Computed values

1. orthorhombic intermetallic W$_{3}$Al (No. 65): DFT-r2SCAN calculated energy band gap 0.00 eV